DFT results

Calculations on Ce-doped Zn2SnO4 (P4122) with 3.12% of the Zn sites substituted (7.7×10²⁰ cm⁻³) (periodic array of neutral dopants, site beside 4 O, at the undoped r2SCAN lattice, no spin-orbit coupling) with TASK on r²SCAN geometries (remark: not checked against measurements; the relaxation didn't fully converge) yield a cerium character of the conduction band edge of 0.5 % and a CB edge exchange splitting (minority spin minus majority spin) of 0.006 eV.